Simulation summary

With r2SCAN, we obtain for a neutral missing Ca atom in CaCuIn2 in #63 (Ca-rich limit) a formation energy of 2.1 eV.